First-principles data

Crystal & Case & Theory & Remark & Result \\
\hline
low-density a-InGaZnO4 model with ρ = 5.53 g·cm⁻³ & O atom (bonded to 1 In and 2 Ga at 1.81 to 2.15 Å), defect-free, quenched sample 5 & HSE06 on r2SCAN geometries & such values missed their lab check; a learned potential made the glass & C_Q (e²qQ/h) of ¹⁷O 5.92 MHz \\
amorphous In-Zn-O with In:Zn = 1:2 & O atom (bonded to 2 In and 2 Zn; 3.62 Å from the defect) at an O vacancy (charge 0; the missing O was bonded to 1 In and 3 Zn; nearest metals In at 1.3 Å, Zn at 1.7 Å, Zn at 2.4 Å, Zn at 2.6 Å and Zn at 3.5 Å) & LAK on r2SCAN geometries & such values missed their lab check; a learned potential made the glass & C_Q (e²qQ/h) of ¹⁷O -2.03 MHz \\
amorphous indium gallium zinc oxide with an atomic ratio of In:Ga:Zn = 5:1:3 & O atom (bonded to 4 In; 2.93 Å from the defect) at an O vacancy holding two H (charge 0; as two H on metals; the missing O was bonded to 3 In and 1 Zn; nearest metals In at 1.9 Å, In at 2.5 Å, In at 2.5 Å, Zn at 2.6 Å and In at 3.6 Å) & LAK on r2SCAN geometries & such values missed their lab check; a learned potential made the glass & C_Q (e²qQ/h) of ¹⁷O -1.69 MHz \\
amorphous indium gallium zinc oxide with an atomic ratio of In:Ga:Zn = 3:1:2 & O atom (bonded to 2 In and 1 Zn; to 3 In and 1 Zn without the defect; 3.02 Å from the defect) at interstitial H (charge -1; as a hydroxyl; nearest metals In at 2.6 Å, In at 2.6 Å, Ga at 2.7 Å, Zn at 2.8 Å and In at 3.1 Å) & HSE06 on r2SCAN geometries & such values missed their lab check; a learned potential made the glass; it may ionize in a larger cell; metals trap two of the electrons, and in HSE06 such forms are almost never as stable as charge +1 & C_Q (e²qQ/h) of ¹⁷O 3.36 MHz \\
amorphous In-Ga oxide (In:Ga = 1:2) & O atom (bonded to 3 Ga; 2.55 Å from the defect) at an O vacancy holding two H (charge 0; as two H on metals; the missing O was bonded to 1 In and 2 Ga; nearest metals Ga at 1.9 Å, In at 2.4 Å, In at 3.1 Å, Ga at 3.3 Å and Ga at 3.4 Å) & LAK on r2SCAN geometries & such values missed their lab check; a learned potential made the glass; includes a lasting rearrangement of the glass & C_Q (e²qQ/h) of ¹⁷O 7.18 MHz \\
amorphous In-Zn oxide (In:Zn = 1:1) & O atom (bonded to 3 In and 1 Zn; 3.28 Å from the defect) at an O vacancy (charge +2; the missing O was bonded to 3 In and 1 Zn; nearest metals In at 2.1 Å, Zn at 2.5 Å, In at 2.6 Å, In at 2.6 Å and In at 3.5 Å) & HSE06 on r2SCAN geometries & such values missed their lab check; a learned potential made the glass; includes a lasting rearrangement of the glass & C_Q (e²qQ/h) of ¹⁷O 2.88 MHz \\
amorphous In-Ga-Zn oxide (In:Ga:Zn = 10:1:1) & O atom (bonded to 3 In and 1 Zn; 2.80 Å from the defect) at interstitial H (charge -1; as H on metal; nearest metals Zn at 1.8 Å, In at 2.0 Å, In at 2.1 Å, Zn at 3.2 Å and In at 3.3 Å) & HSE06 on r2SCAN geometries & such values missed their lab check; a learned potential made the glass; usually not the lowest form at this charge & C_Q (e²qQ/h) of ¹⁷O 2.47 MHz \\
amorphous Ga-Zn-O with Ga:Zn = 1:1 & O atom (bonded to 2 Ga and 1 Zn; to 2 Ga and 2 Zn without the defect; 3.59 Å from the defect) at interstitial H (charge -1; as a hydroxyl; nearest metals Ga at 2.4 Å, Zn at 2.4 Å, Ga at 2.7 Å, Ga at 2.8 Å and Ga at 2.8 Å) & LAK on r2SCAN geometries & such values missed their lab check; a learned potential made the glass; metals trap two of the electrons, and in HSE06 such forms are almost never as stable as charge +1; includes a lasting rearrangement of the glass & C_Q (e²qQ/h) of ¹⁷O 2.94 MHz \\
amorphous indium gallium zinc oxide with an atomic ratio of In:Ga:Zn = 5:1:6 & O atom (bonded to 1 In and 3 Zn; 3.54 Å from the defect) at an O vacancy (charge +2; the missing O was bonded to 2 In and 1 Zn; nearest metals Zn at 2.1 Å, In at 2.4 Å, In at 2.4 Å, Zn at 3.0 Å and In at 3.3 Å) & LAK on r2SCAN geometries & such values missed their lab check; a learned potential made the glass; includes a lasting rearrangement of the glass; the sign means little, as η is near 1 & C_Q (e²qQ/h) of ¹⁷O -2.13 MHz \\
amorphous-phase Ga2O3 & O atom (bonded to 3 Ga at 1.84 to 2.02 Å), defect-free, quenched sample 3 & HSE06 on r2SCAN geometries & such values missed their lab check; a learned potential made the glass & C_Q (e²qQ/h) of ¹⁷O 4.95 MHz \\
amorphous indium gallium zinc oxide with an atomic ratio of In:Ga:Zn = 1:2:1 & O atom (bonded to 2 In and 1 Ga at 1.85 to 2.11 Å), defect-free, quenched sample 1 & LAK on r2SCAN geometries & such values missed their lab check; a learned potential made the glass & C_Q (e²qQ/h) of ¹⁷O -4.03 MHz \\
amorphous In-Zn oxide (In:Zn = 1:3) & O atom (bonded to 4 Zn; 2.62 Å from the defect) at interstitial H (charge +1; as a hydroxyl; nearest metals Zn at 2.3 Å, Zn at 2.4 Å, Zn at 2.4 Å, Zn at 2.6 Å and Zn at 2.6 Å) & r²SCAN & such values missed their lab check; a learned potential made the glass & C_Q (e²qQ/h) of ¹⁷O 1.75 MHz; η_Q 0.55 \\